Simulation summary

crystal, space group, system, method, E_vac − EF [eV]
Cu2I3, Cc, "(010) surface plane, 6.1 Å film", r²SCAN+SOC, 5.86
CHf3N4Zr2, I4mm, "(110) surface plane, 6.8 Å film", r²SCAN, 2.33